DFT results

Crystal & Symmetry & Functional & r2SCAN resistivity of a square wire of width 8 nm at 300 K [micro-ohm cm] \\
\hline
C11b moly disilicide & - & r2SCAN & 26.6 \\
V2GeC MAX phase & - & r2SCAN & 43.0 \\
Ta2Zr2C3 & R-3m, No. 166 & r2SCAN & 42.1 \\
SnIn2Rh2 & P-3m1, No. 164 & r2SCAN & 21.4 \\
ZrBi & Cmcm & r2SCAN & 110.5 \\
Co7Ti4Si6 & Im-3m, No. 229 & r2SCAN & 200.0 \\
Zr2Hf2C3 & C2/c, No. 15 & r2SCAN & 41.8 \\
GaTa2C MAX phase & P6_3/mmc, No. 194 & r2SCAN & 24.6 \\
HoPt & Cmcm & r2SCAN & 18.3 \\
Ag2Au9In & C2/m & r2SCAN & 17.4 \\
Rh2SrP2 & I4/mmm, No. 139 & r2SCAN & 45.3 \\
Al2AgSc & P4/mmm, No. 123 & r2SCAN & 22.4 \\